Relaxed structures from a DFT study of O on N's site at the threading edge (a-type) dislocation in AlN (P63mc)

They can include metastable forms and reference structures, such as a clean host or a free molecule. Learned potentials proposed many of the starting structures, and made any amorphous part.

The defect in the dipole's cell (Al340N339O, net moment 1 μB), relaxed in r2SCAN:
680
Lattice="26.4386 0 -0.0002 1.6211 26.9622 -0.0001 0 0 9.9566" pbc="T T T"
Al 20.252 21.805 0.035
N 8.966 9.059 1.82
O 20.737 18.791 1.754
N 23.373 19.146 1.83
N 18.944 0.17 1.901
N 22.215 0.158 1.905
N 15.635 0.327 1.899
N 25.534 0.296 1.9
N 2.418 0.465 1.898
N 12.313 0.533 1.899
N 5.73 0.62 1.899
N 9.017 0.662 1.9
N 20.588 2.814 1.896
N 23.827 2.845 1.898
N 17.347 2.876 1.897
N 0.672 2.97 1.898
N 14.054 3.041 1.898
N 3.99 3.14 1.899
N 7.35 3.325 1.902
N 10.702 3.272 1.9
N 19.02 5.502 1.892
N 22.199 5.482 1.892
N 25.39 5.544 1.894
N 15.82 5.606 1.897
N 2.183 5.685 1.899
N 12.548 5.814 1.903
N 5.484 5.907 1.907
N 8.981 6.248 1.93
N 20.656 8.178 1.882
N 23.721 8.199 1.883
N 17.609 8.254 1.882
N 26.769 8.313 1.884
N 14.615 8.426 1.88
N 3.322 8.511 1.879
N 11.731 8.702 1.858
N 6.185 8.797 1.854
N 19.192 10.925 1.874
N 22.177 10.885 1.873
N 25.157 10.976 1.875
N 16.246 11.094 1.876
N 1.658 11.176 1.878
N 13.347 11.339 1.872
N 4.564 11.414 1.87
N 7.469 11.635 1.856
N 10.463 11.605 1.857
N 20.689 13.583 1.862
N 23.639 13.625 1.865
N 17.766 13.752 1.869
N 26.547 13.85 1.875
N 14.87 14.006 1.876
N 3.027 14.069 1.875
N 11.951 14.224 1.87
N 5.964 14.256 1.87
N 8.962 14.31 1.868
N 22.147 16.234 1.852
N 19.259 16.368 1.859
N 25.007 16.512 1.869
N 1.488 16.733 1.876
N 16.393 16.678 1.876
N 4.445 16.904 1.876
N 13.457 16.875 1.874
N 7.45 16.99 1.875
N 10.468 16.981 1.875
N 18.027 19.329 1.871
N 26.291 19.383 1.877
N 2.849 19.541 1.88
N 15.056 19.523 1.876
N 5.898 19.644 1.881
N 12.032 19.638 1.88
N 8.969 19.679 1.881
N 20.196 21.831 1.916
N 24.242 21.909 1.895
N 16.955 22.072 1.901
N 27.478 22.107 1.896
N 4.229 22.244 1.892
N 13.75 22.243 1.891
N 7.406 22.323 1.889
N 10.575 22.325 1.889
N 22.205 24.401 1.914
N 18.829 24.577 1.903
N 25.594 24.586 1.902
N 2.479 24.769 1.898
N 15.507 24.784 1.897
N 5.755 24.911 1.895
N 12.238 24.934 1.895
N 9 24.976 1.895
Al 22.134 17.962 2.443
Al 19.271 18.12 2.445
Al 18.529 21.097 2.44
Al 20.46 23.597 2.449
Al 18.959 1.982 2.475
Al 22.209 1.97 2.477
Al 15.672 2.129 2.475
Al 25.493 2.089 2.478
Al 2.364 2.254 2.478
Al 12.346 2.338 2.476
Al 5.697 2.423 2.477
Al 9.017 2.476 2.476
Al 20.605 4.613 2.477
Al 23.805 4.643 2.478
Al 17.4 4.676 2.477
Al 0.597 4.76 2.479
Al 14.149 4.834 2.48
Al 3.875 4.926 2.481
Al 7.252 5.123 2.494
Al 10.821 5.056 2.507
Al 19.107 7.297 2.479
Al 22.194 7.277 2.479
Al 25.282 7.34 2.481
Al 16.047 7.4 2.482
Al 1.904 7.475 2.483
Al 13.048 7.585 2.484
Al 4.888 7.667 2.484
Al 10.197 7.894 2.485
Al 7.686 7.965 2.495
Al 17.67 10.046 2.478
Al 20.673 9.966 2.477
Al 23.693 9.988 2.478
Al 26.688 10.108 2.479
Al 14.715 10.224 2.477
Al 3.193 10.308 2.477
Al 11.814 10.486 2.472
Al 6.089 10.564 2.474
Al 8.957 10.758 2.471
Al 19.186 12.702 2.473
Al 22.176 12.66 2.473
Al 25.153 12.76 2.475
Al 16.245 12.885 2.474
Al 1.635 12.975 2.475
Al 13.343 13.132 2.473
Al 4.55 13.199 2.475
Al 7.474 13.383 2.477
Al 10.436 13.358 2.476
Al 20.672 15.336 2.469
Al 23.652 15.389 2.471
Al 17.742 15.528 2.47
Al 26.536 15.646 2.473
Al 14.861 15.803 2.473
Al 3.016 15.861 2.475
Al 5.967 16.029 2.477
Al 11.934 15.999 2.476
Al 8.955 16.079 2.477
Al 24.919 18.3 2.464
Al 1.402 18.526 2.474
Al 16.467 18.48 2.468
Al 4.399 18.688 2.476
Al 13.509 18.661 2.474
Al 7.44 18.77 2.476
Al 10.487 18.762 2.475
Al 22.902 20.791 2.542
Al 25.957 21.145 2.486
Al 2.677 21.32 2.476
Al 15.299 21.302 2.466
Al 5.836 21.428 2.474
Al 12.135 21.422 2.472
Al 8.987 21.464 2.474
Al 23.967 23.69 2.479
Al 17.117 23.865 2.463
Al 27.309 23.883 2.479
Al 4.149 24.028 2.475
Al 13.835 24.034 2.471
Al 7.389 24.113 2.474
Al 10.606 24.117 2.473
Al 22.195 26.244 2.473
Al 18.881 26.379 2.469
Al 25.529 26.379 2.479
Al 2.415 26.553 2.478
Al 15.556 26.584 2.472
Al 5.723 26.703 2.475
Al 12.261 26.735 2.473
Al 9 26.776 2.474
N 10.232 7.816 4.342
N 7.658 7.862 4.344
N 8.954 10.728 4.329
N 20.663 15.327 4.345
N 23.662 15.369 4.348
N 22.143 17.941 4.295
N 19.301 18.138 4.312
N 18.956 2.005 4.388
N 22.212 1.995 4.388
N 25.495 2.116 4.386
N 15.668 2.156 4.388
N 2.364 2.283 4.387
N 5.699 2.45 4.391
N 12.339 2.365 4.391
N 9.016 2.499 4.391
N 20.606 4.627 4.381
N 17.402 4.691 4.383
N 23.805 4.66 4.382
N 0.593 4.778 4.383
N 3.868 4.947 4.387
N 14.151 4.854 4.387
N 7.257 5.148 4.395
N 10.793 5.096 4.392
N 19.111 7.297 4.372
N 22.193 7.28 4.372
N 25.276 7.34 4.372
N 16.06 7.392 4.37
N 1.887 7.466 4.37
N 4.854 7.639 4.363
N 13.077 7.562 4.364
N 17.664 10.034 4.366
N 20.671 9.96 4.365
N 23.695 9.981 4.366
N 26.692 10.094 4.366
N 14.709 10.205 4.365
N 3.197 10.287 4.365
N 6.092 10.533 4.353
N 11.809 10.459 4.356
N 19.174 12.691 4.359
N 22.175 12.65 4.358
N 25.165 12.742 4.361
N 16.231 12.868 4.363
N 1.649 12.952 4.365
N 13.328 13.109 4.362
N 4.563 13.176 4.362
N 10.425 13.337 4.352
N 7.479 13.363 4.351
N 17.733 15.521 4.356
N 26.547 15.622 4.362
N 3.027 15.841 4.365
N 14.849 15.78 4.363
N 5.974 16.015 4.362
N 11.925 15.983 4.362
N 8.955 16.067 4.361
N 24.915 18.275 4.355
N 1.399 18.51 4.367
N 16.472 18.456 4.361
N 13.51 18.649 4.368
N 4.4 18.68 4.371
N 7.441 18.766 4.37
N 10.489 18.756 4.369
N 22.684 20.787 4.388
N 18.534 21.075 4.393
N 25.894 21.145 4.388
N 2.659 21.326 4.383
N 15.313 21.299 4.383
N 5.833 21.436 4.38
N 12.143 21.426 4.379
N 8.989 21.471 4.378
N 20.469 23.673 4.389
N 23.943 23.702 4.396
N 17.118 23.885 4.387
N 27.297 23.904 4.391
N 4.146 24.049 4.386
N 13.838 24.049 4.384
N 7.39 24.13 4.383
N 10.608 24.131 4.383
N 22.196 26.277 4.395
N 18.876 26.413 4.39
N 25.526 26.408 4.392
N 2.415 26.583 4.389
N 15.551 26.61 4.388
N 5.725 26.729 4.388
N 9.001 26.798 4.387
N 12.259 26.757 4.387
Al 12.555 5.821 4.941
Al 5.465 5.914 4.938
Al 8.965 6.305 4.864
Al 8.961 9 4.942
Al 18.944 0.199 4.965
Al 22.221 0.188 4.965
Al 25.533 0.323 4.968
Al 15.631 0.357 4.963
Al 2.416 0.492 4.966
Al 5.729 0.642 4.963
Al 12.309 0.557 4.961
Al 9.015 0.681 4.961
Al 20.589 2.833 4.964
Al 17.346 2.898 4.962
Al 23.83 2.868 4.964
Al 0.67 2.994 4.963
Al 14.052 3.065 4.96
Al 3.986 3.164 4.961
Al 7.347 3.347 4.954
Al 10.699 3.302 4.953
Al 19.025 5.511 4.962
Al 22.2 5.493 4.963
Al 15.829 5.615 4.958
Al 25.386 5.556 4.961
Al 2.171 5.696 4.957
Al 17.611 8.247 4.965
Al 20.658 8.176 4.965
Al 23.721 8.197 4.965
Al 26.767 8.307 4.965
Al 14.619 8.41 4.965
Al 3.314 8.495 4.965
Al 11.727 8.67 4.955
Al 6.189 8.757 4.956
Al 19.186 10.913 4.966
Al 22.179 10.875 4.966
Al 25.165 10.963 4.966
Al 16.235 11.075 4.965
Al 1.667 11.157 4.965
Al 13.332 11.315 4.962
Al 4.574 11.391 4.963
Al 7.476 11.605 4.961
Al 10.447 11.575 4.96
Al 20.684 13.568 4.966
Al 23.65 13.609 4.965
Al 17.751 13.734 4.965
Al 26.563 13.83 4.964
Al 3.041 14.048 4.964
Al 14.849 13.981 4.963
Al 5.974 14.237 4.964
Al 11.933 14.201 4.964
Al 8.958 14.293 4.963
Al 22.157 16.21 4.952
Al 19.254 16.352 4.961
Al 25.022 16.491 4.967
Al 1.496 16.716 4.967
Al 16.374 16.652 4.963
Al 4.451 16.89 4.967
Al 13.445 16.856 4.966
Al 7.45 16.98 4.966
Al 10.462 16.969 4.966
Al 20.791 18.826 5.028
Al 23.398 19.124 5.022
Al 18.017 19.306 4.969
Al 26.277 19.366 4.971
Al 2.839 19.533 4.971
Al 15.06 19.507 4.969
Al 5.894 19.642 4.969
Al 12.033 19.632 4.967
Al 8.968 19.677 4.967
Al 20.143 21.946 4.979
Al 16.957 22.095 4.966
Al 27.442 22.112 4.976
Al 4.216 22.254 4.969
Al 7.402 22.333 4.967
Al 10.576 22.334 4.966
Al 13.755 22.253 4.966
Al 22.221 24.449 4.97
Al 18.823 24.618 4.964
Al 25.582 24.606 4.983
Al 2.47 24.791 4.971
Al 15.506 24.808 4.963
Al 5.751 24.93 4.966
Al 8.999 24.993 4.964
Al 12.237 24.951 4.963
Al 24.154 21.906 5.054
N 11.731 8.702 6.837
N 6.185 8.797 6.832
N 8.966 9.059 6.799
N 4.564 11.414 6.848
N 7.469 11.634 6.834
N 10.463 11.605 6.836
N 20.687 13.587 6.841
N 23.639 13.625 6.842
N 17.77 13.762 6.849
N 11.952 14.223 6.848
N 5.964 14.256 6.848
N 8.962 14.31 6.846
N 22.145 16.223 6.811
N 19.269 16.404 6.835
N 20.778 18.998 6.816
N 17.998 19.325 6.845
N 26.296 19.38 6.849
N 20.293 21.801 6.835
N 18.946 0.168 6.882
N 22.215 0.165 6.882
N 15.639 0.32 6.878
N 25.536 0.302 6.88
N 2.417 0.465 6.876
N 12.314 0.531 6.877
N 5.73 0.62 6.877
N 9.018 0.661 6.878
N 20.587 2.815 6.875
N 23.827 2.847 6.876
N 17.347 2.875 6.876
N 0.672 2.972 6.876
N 14.056 3.038 6.877
N 3.99 3.14 6.877
N 7.35 3.325 6.88
N 10.703 3.271 6.878
N 19.02 5.502 6.871
N 22.198 5.483 6.87
N 25.39 5.545 6.872
N 15.821 5.606 6.875
N 2.183 5.686 6.877
N 12.549 5.813 6.882
N 5.484 5.907 6.885
N 8.981 6.248 6.908
N 20.656 8.179 6.861
N 23.72 8.2 6.861
N 17.609 8.255 6.861
N 26.77 8.314 6.862
N 14.615 8.427 6.858
N 3.322 8.511 6.857
N 19.192 10.927 6.852
N 22.177 10.886 6.852
N 25.157 10.977 6.853
N 16.248 11.097 6.854
N 1.658 11.177 6.856
N 13.347 11.339 6.85
N 26.547 13.852 6.854
N 14.869 14.006 6.853
N 3.027 14.069 6.853
N 25.005 16.52 6.852
N 1.49 16.733 6.854
N 16.389 16.676 6.852
N 4.445 16.903 6.854
N 13.457 16.874 6.853
N 7.45 16.989 6.853
N 10.468 16.981 6.853
N 23.36 19.167 6.888
N 2.849 19.538 6.859
N 15.05 19.521 6.855
N 5.898 19.644 6.859
N 12.03 19.638 6.858
N 8.968 19.679 6.859
N 24.273 21.927 6.894
N 16.967 22.073 6.865
N 27.476 22.102 6.867
N 4.228 22.243 6.867
N 13.753 22.243 6.867
N 7.406 22.323 6.867
N 10.576 22.325 6.867
N 22.208 24.408 6.894
N 18.843 24.553 6.88
N 25.598 24.603 6.893
N 2.478 24.769 6.876
N 15.51 24.781 6.874
N 5.754 24.91 6.873
N 12.239 24.933 6.873
N 9 24.976 6.873
Al 8.957 10.757 7.45
Al 20.671 15.343 7.449
Al 21.728 20.543 7.442
Al 18.494 21.07 7.449
Al 25.903 21.154 7.429
Al 2.67 21.32 7.447
Al 15.298 21.299 7.447
Al 12.136 21.422 7.45
Al 18.959 1.981 7.454
Al 22.209 1.972 7.455
Al 15.674 2.125 7.454
Al 25.494 2.092 7.457
Al 2.364 2.254 7.456
Al 12.347 2.337 7.455
Al 5.697 2.423 7.455
Al 9.017 2.476 7.454
Al 20.604 4.613 7.456
Al 23.805 4.644 7.456
Al 17.4 4.675 7.456
Al 0.598 4.761 7.458
Al 14.15 4.832 7.458
Al 3.875 4.926 7.459
Al 7.253 5.123 7.472
Al 10.822 5.055 7.485
Al 19.107 7.297 7.458
Al 22.193 7.278 7.457
Al 25.282 7.34 7.459
Al 16.048 7.4 7.46
Al 1.904 7.475 7.461
Al 13.049 7.585 7.462
Al 4.888 7.667 7.462
Al 10.197 7.894 7.464
Al 7.686 7.964 7.474
Al 17.67 10.047 7.456
Al 20.673 9.967 7.456
Al 23.693 9.989 7.456
Al 26.688 10.109 7.457
Al 14.717 10.226 7.455
Al 3.193 10.308 7.456
Al 11.814 10.486 7.45
Al 6.089 10.564 7.452
Al 19.186 12.705 7.453
Al 22.175 12.662 7.452
Al 25.153 12.761 7.454
Al 16.248 12.89 7.453
Al 1.635 12.976 7.454
Al 13.343 13.131 7.452
Al 4.55 13.198 7.453
Al 7.474 13.383 7.455
Al 10.436 13.357 7.454
Al 23.653 15.389 7.45
Al 17.752 15.545 7.45
Al 26.534 15.652 7.454
Al 14.861 15.8 7.453
Al 3.016 15.861 7.454
Al 5.967 16.029 7.455
Al 11.934 15.999 7.455
Al 8.955 16.079 7.455
Al 22.155 17.929 7.463
Al 19.294 18.168 7.464
Al 24.906 18.33 7.46
Al 1.398 18.528 7.454
Al 16.457 18.472 7.453
Al 4.399 18.687 7.454
Al 13.504 18.661 7.454
Al 7.44 18.77 7.454
Al 10.486 18.762 7.454
Al 5.835 21.428 7.451
Al 8.987 21.464 7.451
Al 20.495 23.618 7.459
Al 23.972 23.634 7.461
Al 17.116 23.862 7.451
Al 27.304 23.877 7.45
Al 4.148 24.027 7.452
Al 13.836 24.033 7.45
Al 7.388 24.113 7.452
Al 10.606 24.116 7.451
Al 22.204 26.244 7.455
Al 18.887 26.37 7.454
Al 25.529 26.384 7.457
Al 2.414 26.553 7.455
Al 15.556 26.581 7.451
Al 5.723 26.703 7.453
Al 12.261 26.735 7.451
Al 9 26.776 7.452
N 16.06 7.391 9.348
N 1.887 7.466 9.348
N 4.854 7.639 9.341
N 13.077 7.561 9.342
N 10.232 7.816 9.321
N 7.658 7.862 9.322
N 17.665 10.034 9.344
N 20.671 9.959 9.344
N 23.695 9.98 9.344
N 26.693 10.092 9.345
N 14.71 10.205 9.344
N 3.197 10.287 9.344
N 6.092 10.533 9.331
N 11.809 10.459 9.334
N 8.954 10.727 9.307
N 22.176 12.648 9.336
N 19.176 12.691 9.337
N 25.166 12.739 9.339
N 16.233 12.869 9.341
N 1.649 12.952 9.344
N 13.329 13.109 9.341
N 4.564 13.176 9.34
N 10.426 13.337 9.33
N 7.48 13.363 9.33
N 20.67 15.329 9.325
N 23.664 15.361 9.328
N 17.742 15.524 9.334
N 26.549 15.621 9.342
N 3.029 15.84 9.344
N 14.852 15.78 9.343
N 5.976 16.014 9.341
N 11.926 15.982 9.34
N 8.956 16.067 9.339
N 22.175 17.917 9.314
N 19.304 18.142 9.328
N 24.942 18.273 9.337
N 1.415 18.509 9.349
N 16.464 18.453 9.344
N 13.507 18.649 9.347
N 4.408 18.678 9.349
N 7.444 18.765 9.348
N 10.489 18.756 9.347
N 21.531 20.591 9.327
N 18.957 1.998 9.367
N 22.211 1.99 9.367
N 25.494 2.116 9.365
N 15.67 2.15 9.366
N 2.365 2.284 9.366
N 12.339 2.365 9.369
N 5.7 2.45 9.37
N 9.016 2.5 9.37
N 20.605 4.625 9.36
N 17.403 4.688 9.361
N 23.805 4.659 9.36
N 0.593 4.778 9.361
N 3.869 4.947 9.366
N 14.152 4.852 9.365
N 7.257 5.148 9.373
N 10.794 5.096 9.37
N 19.111 7.296 9.35
N 22.193 7.279 9.351
N 25.276 7.339 9.35
N 18.472 21.083 9.36
N 26.017 21.152 9.354
N 2.693 21.327 9.36
N 15.299 21.303 9.36
N 5.842 21.436 9.357
N 12.14 21.427 9.357
N 8.991 21.471 9.356
N 20.472 23.632 9.376
N 23.955 23.65 9.394
N 17.112 23.884 9.367
N 27.313 23.91 9.37
N 4.152 24.051 9.364
N 7.392 24.131 9.361
N 10.608 24.132 9.361
N 13.836 24.051 9.362
N 22.203 26.258 9.377
N 18.88 26.395 9.368
N 25.525 26.405 9.373
N 2.417 26.588 9.366
N 15.551 26.609 9.366
N 5.727 26.731 9.366
N 9.002 26.799 9.365
N 12.258 26.757 9.365
Al 8.965 6.305 9.842
Al 18.945 0.187 9.94
Al 22.219 0.183 9.945
Al 15.635 0.348 9.94
Al 25.535 0.323 9.945
Al 2.418 0.494 9.944
Al 5.73 0.643 9.941
Al 12.309 0.557 9.939
Al 9.015 0.682 9.939
Al 20.589 2.83 9.942
Al 17.347 2.894 9.94
Al 23.829 2.866 9.942
Al 0.67 2.994 9.942
Al 14.054 3.063 9.937
Al 3.987 3.165 9.939
Al 7.348 3.347 9.932
Al 10.7 3.301 9.931
Al 19.025 5.51 9.94
Al 22.199 5.492 9.941
Al 15.829 5.614 9.936
Al 25.386 5.556 9.939
Al 2.171 5.696 9.935
Al 12.556 5.82 9.919
Al 5.465 5.914 9.917
Al 17.612 8.247 9.943
Al 20.657 8.175 9.943
Al 23.721 8.196 9.943
Al 26.767 8.306 9.943
Al 14.619 8.41 9.943
Al 3.314 8.494 9.943
Al 11.727 8.669 9.934
Al 6.189 8.757 9.934
Al 8.961 9 9.92
Al 19.186 10.913 9.944
Al 22.179 10.874 9.944
Al 25.166 10.961 9.944
Al 16.236 11.076 9.942
Al 1.667 11.157 9.943
Al 13.332 11.315 9.94
Al 4.574 11.39 9.941
Al 7.476 11.605 9.939
Al 10.447 11.575 9.938
Al 20.686 13.571 9.942
Al 23.651 13.606 9.943
Al 17.754 13.738 9.94
Al 26.563 13.829 9.941
Al 3.041 14.047 9.943
Al 14.851 13.981 9.941
Al 5.974 14.237 9.943
Al 11.934 14.201 9.942
Al 8.958 14.293 9.941
Al 22.164 16.215 9.945
Al 19.266 16.37 9.938
Al 25.018 16.496 9.934
Al 1.498 16.715 9.943
Al 16.38 16.652 9.941
Al 4.452 16.889 9.945
Al 13.447 16.856 9.944
Al 7.451 16.979 9.944
Al 10.463 16.969 9.944
Al 20.827 18.978 9.905
Al 23.402 19.22 9.868
Al 18.016 19.316 9.937
Al 26.293 19.368 9.942
Al 2.85 19.533 9.947
Al 15.058 19.511 9.945
Al 5.898 19.642 9.947
Al 12.032 19.633 9.946
Al 8.969 19.677 9.946
Al 24.34 21.854 9.928
Al 16.958 22.089 9.948
Al 27.504 22.124 9.947
Al 4.234 22.257 9.947
Al 7.407 22.334 9.945
Al 10.576 22.335 9.944
Al 13.751 22.254 9.944
Al 22.211 24.416 9.946
Al 18.839 24.582 9.945
Al 25.595 24.605 9.946
Al 2.479 24.798 9.946
Al 15.507 24.807 9.942
Al 5.755 24.933 9.944
Al 9 24.994 9.943
Al 12.236 24.952 9.942
